DFT results

compound & symmetry & case & functional & remark & result \\
\hline
beta-gallium(III) oxide & C2/m, no. 12 & Be$_\text{Ga}$-Ge$_\text{Ga}$ complex, most stable configuration of each charge state & r2SCAN & not checked against measurements & V$_{rel}$ (q = +1, E$_F$ = VBM) -8.2 Å³; relaxation volume in charge state +1 with the Fermi level at the conduction band minimum -1.0 Å³ \\
gallium phosphide & - & point defect Ta$_\text{Ga}$, most stable configuration of each charge state & HSE06 & not checked against measurements & relaxation volume of the defect with charge 0 7.1 Å³; slope of the defect formation energy versus biaxial strain in the (001) plane (tensile positive) for charge state 0 -44 meV/%; dE_f/dε (uniaxial stress ∥ [110], tensile ε > 0, q = 0) -22 meV/% \\
wurtzite GaN & P63mc & Ca on Ga's site next to a vacancy of N, in its lowest form at each charge & r2SCAN & not checked against measurements & relaxation volume of the defect with charge 0 6.7 Å³; slope of the defect formation energy versus biaxial strain in the (001) plane (tensile positive) for charge state 0 -163 meV/%; lowest slope of formation energy vs. tensile strain among defect orientations, uniaxial stress along [100], charge 0 -71 meV/%; strain derivative of the defect formation energy for uniaxial stress along [100] (tensile strain positive), charge state 0, maximum over defect orientations -22 meV/% \\
Al3 Ni2 & P$\bar{3}$m1, no. 164 & Cl bound to the Ni vacancy, Cl adjacent to 4 Al & r2SCAN & rough, from a coarse k-mesh & trace of the relaxation volume tensor 13.4 Å³ \\
Cu3Al & Pmmn & interstitial C next to a vacancy of Cu, vacancy on the 4e Cu site, with the a axis shorter than b & r2SCAN & - & defect relaxation volume (192-site supercell) 4.6 Å³; d$_{min}$(defect–Cu) 1.91 Å; C–vacancy-centre distance 1.69 Å; Q$_{Bader}$(C), defect atom -1.88 e \\
sphalerite (zinc sulphide) & - & Na$_\text{Zn}$-V$_\text{Zn}$ complex, most stable configuration of each charge state & HSE06 & the pair may not be bound; an unsure charge correction; not checked against measurements & V$_{rel}$ (q = -3, E$_F$ = VBM) 6.7 Å³; relaxation volume in charge state -3 with the Fermi level at the conduction band minimum -23.7 Å³ \\
Al2 Lu1 & Fd$\bar{3}$m, no. 227 & O$_\text{i}$-V$_\text{Al}$ complex & r2SCAN & - & defect relaxation volume (192-site supercell) 4.3 Å³; d$_{min}$(defect–Al) 1.81 Å; O–vacancy-centre distance 1.74 Å \\
quartz (silica) & P3$_2$21, no. 154 & Ge$_\text{Si}$-F$_\text{i}$ complex, most stable configuration of each charge state & r2SCAN & not checked against measurements & V$_{rel}$ (q = -1, E$_F$ = VBM) 23.4 Å³; relaxation volume in charge state -1 with the Fermi level at the conduction band minimum 8.5 Å³; formation energy shift per percent of tensile biaxial (001) strain, q = -1, at E$_F$ = E$_V$ -146 meV/%; lowest slope of formation energy vs. tensile strain among defect orientations, uniaxial stress along [100], charge -1, Fermi level at the valence band maximum -74 meV/%; max. dE_f/dε over orientations (uniaxial stress ∥ [100], tensile ε > 0, q = -1, E$_F$ = E$_{VBM}$) -36 meV/% \\
zinc-blende boron nitride & - & S$_\text{N}$-V$_\text{B}$ complex, most stable configuration of each charge state & HSE06 & not checked against measurements & V$_{rel}$ (q = -1, E$_F$ = VBM) 6.2 Å³; relaxation volume in charge state -1 with the Fermi level at the conduction band minimum 5.7 Å³; formation energy shift per percent of tensile biaxial (001) strain, q = -1, at E$_F$ = E$_V$ -244 meV/%; lowest slope of formation energy vs. tensile strain among defect orientations, uniaxial stress along [110], charge -1, Fermi level at the valence band maximum -224 meV/%; max. dE_f/dε over orientations (uniaxial stress ∥ [110], tensile ε > 0, q = -1, E$_F$ = E$_{VBM}$) -23 meV/% \\
HfZrO4 & Pc & La on Hf's site next to Mg on Hf's site, an ordered alloy, in its lowest form at each charge & HSE06 & not checked against measurements & V$_{rel}$ (q = -1, E$_F$ = VBM) 12.5 Å³; relaxation volume in charge state -1 with the Fermi level at the conduction band minimum 10.8 Å³; formation energy shift per percent of tensile biaxial (001) strain, q = -1, at E$_F$ = E$_V$ -150 meV/%; slope of defect formation energy vs. tensile strain, uniaxial stress along [100], charge -1, Fermi level at the valence band edge 43 meV/% \\
HfSiO4 & I41/amd & B on Si's site next to La on Hf's site, in its lowest form at each charge & r2SCAN & not checked against measurements & relaxation volume of the defect with charge 0 12.0 Å³; slope of the defect formation energy versus biaxial strain in the (001) plane (tensile positive) for charge state 0 -165 meV/%; lowest slope of formation energy vs. tensile strain among defect orientations, uniaxial stress along [100], charge 0 -89 meV/%; strain derivative of the defect formation energy for uniaxial stress along [100] (tensile strain positive), charge state 0, maximum over defect orientations -68 meV/% \\
β-silicon carbide & - & Al$_\text{Si}$-C$_\text{Si}$ complex, most stable configuration of each charge state & DD-r2SCAN & not checked against measurements & V$_{rel}$ (q = -1, E$_F$ = VBM) -5.9 Å³; relaxation volume in charge state -1 with the Fermi level at the conduction band minimum -5.6 Å³; min. slope of formation energy vs. (001) biaxial tensile strain across orientational variants of the defect, q = -1, E$_F$ = VBM 101 meV/%; maximum dE_f/dε over defect orientations for biaxial tensile strain in the (001) plane, q = -1, E$_F$ at the VBM 125 meV/%; lowest slope of formation energy vs. tensile strain among defect orientations, uniaxial stress along [110], charge -1, Fermi level at the valence band maximum 47 meV/%; max. dE_f/dε over orientations (uniaxial stress ∥ [110], tensile ε > 0, q = -1, E$_F$ = E$_{VBM}$) 68 meV/% \\
aluminum nitride & - & Be$_\text{Al}$-C$_\text{N}$ complex, most stable configuration of each charge state & DD-r2SCAN & the pair may not be bound; not checked against measurements & V$_{rel}$ (q = -2, E$_F$ = VBM) 1.3 Å³; relaxation volume in charge state -2 with the Fermi level at the conduction band minimum -12.8 Å³; formation energy shift per percent of tensile biaxial (001) strain, q = -2, at E$_F$ = E$_V$ -267 meV/%; lowest slope of formation energy vs. tensile strain among defect orientations, uniaxial stress along [100], charge -2, Fermi level at the valence band maximum -96 meV/%; max. dE_f/dε over orientations (uniaxial stress ∥ [100], tensile ε > 0, q = -2, E$_F$ = E$_{VBM}$) -93 meV/% \\
NbB2 & P6/mmm & Cl migration by the interstitial mechanism, at the highest saddle for diffusion in three dimensions, Cl next to 2 B and 2 Nb & r2SCAN & the real crystal is probably full of vacancies, unlike this ideal one; rough, from a coarse k-mesh & trace of the relaxation volume tensor 24.6 Å³ \\
titanium aluminide & P4/mmm, no. 123 & Br$_\text{i}$ migration, 3D migration, highest saddle point, Br with 3 Al + 3 Ti neighbours, host Al and Ti atoms relaxed off-site & r2SCAN & run without spin, though r2SCAN would give the crystal moments; rough, from a coarse k-mesh & trace of the relaxation volume tensor 30.2 Å³ \\
alpha-Al2O3 & R-3c & Ca on Al's site next to Hf on Al's site, in its lowest form at each charge & DD-r2SCAN & not checked against measurements & V$_{rel}$ (q = +1, E$_F$ = VBM) 22.6 Å³; relaxation volume in charge state +1 with the Fermi level at the conduction band minimum 30.7 Å³ \\
gallium arsenide & - & Si$_\text{As}$-H$_\text{i}$ complex, most stable configuration of each charge state & DD-r2SCAN & - & relaxation volume of the defect with charge 0 9.0 Å³; slope of the defect formation energy versus biaxial strain in the (001) plane (tensile positive) for charge state 0 -48 meV/%; lowest slope of formation energy vs. tensile strain among defect orientations, uniaxial stress along [110], charge 0 -34 meV/%; strain derivative of the defect formation energy for uniaxial stress along [110] (tensile strain positive), charge state 0, maximum over defect orientations -13 meV/% \\
bixbyite indium(III) oxide & Ia$\bar{3}$, no. 206 & C$_\text{O}$-Mo$_\text{In}$ complex, most stable configuration of each charge state & HSE06 & an unsure charge correction; not checked against measurements & V$_{rel}$ (q = +3, E$_F$ = VBM) 5.2 Å³; relaxation volume in charge state +3 with the Fermi level at the conduction band minimum 23.0 Å³ \\
VSi2 & P6222 & P trapped at a vacancy of Si, P next to 5 V and 9 Si & r2SCAN & rough, from a coarse k-mesh & trace of the relaxation volume tensor -1.1 Å³ \\
cubic BAs & F-43m & Sn on B's site, in its lowest form at each charge & DD-r2SCAN & not checked against measurements & V$_{rel}$ (q = +1, E$_F$ = VBM) 24.7 Å³; relaxation volume in charge state +1 with the Fermi level at the conduction band minimum 23.7 Å³; formation energy shift per percent of tensile biaxial (001) strain, q = +1, at E$_F$ = E$_V$ -344 meV/%; slope of defect formation energy vs. tensile strain, uniaxial stress along [110], charge +1, Fermi level at the valence band edge -169 meV/% \\
TiSi2 & Fddd & I migration by the interstitial mechanism, at rest I takes a site of Si and pushes that atom out, at the highest saddle for diffusion in three dimensions, I next to 4 Si and 5 Ti, host Si displaced off the lattice sites & r2SCAN & rough, from a coarse k-mesh & trace of the relaxation volume tensor 37.1 Å³ \\
silicon & - & Bi$_\text{Si}$-C$_\text{i}$ complex, most stable configuration of each charge state & HSE06 & - & V$_{rel}$ (q = +1, E$_F$ = VBM) 24.2 Å³; relaxation volume in charge state +1 with the Fermi level at the conduction band minimum 21.4 Å³; min. slope of formation energy vs. (001) biaxial tensile strain across orientational variants of the defect, q = +1, E$_F$ = VBM -271 meV/%; maximum dE_f/dε over defect orientations for biaxial tensile strain in the (001) plane, q = +1, E$_F$ at the VBM -18 meV/%; lowest slope of formation energy vs. tensile strain among defect orientations, uniaxial stress along [110], charge +1, Fermi level at the valence band maximum -147 meV/%; max. dE_f/dε over orientations (uniaxial stress ∥ [110], tensile ε > 0, q = +1, E$_F$ = E$_{VBM}$) 31 meV/% \\
calcium fluoride & Fm$\bar{3}$m, no. 225 & Ga$_\text{Ca}$-V$_\text{Ca}$ complex, in the lowest-energy configuration along its migration path & PBEsol & a rival form or path lies close; not checked against measurements & V$_{rel}$ (q = -1, E$_F$ = VBM) 9.2 Å³; relaxation volume in charge state -1 with the Fermi level at the conduction band minimum -1.6 Å³ \\
NbAl3 & I4/mmm & He migration by the interstitial mechanism, at the highest saddle for diffusion in three dimensions, He next to 1 Nb and 2 Al & r2SCAN & rough, from a coarse k-mesh & trace of the relaxation volume tensor 11.2 Å³ \\